Q: What does DD-RSH-CAM give for interstitial Al in zinc-blende InP (F-43m)?
A: The d_NN(Al–P) at q = +3 is 2.42 Å and the d_NN(Al–P) at q = +1 is 2.44 Å.